| compound | case | theory | shortest Al–W interatomic distance [angstrom] | net atomic charge of the Al solute from Bader analysis [e] | GB expansion along the plane normal, referenced to the clean GB [angstrom] |
|---|---|---|---|---|---|
| Al at the Σ5 (310)[001] symmetric tilt grain boundary in bcc W | dopant on W site, 1.26 dopant atoms/nm² | DFT-r2SCAN | 2.59 | 1.58 | -0.01 |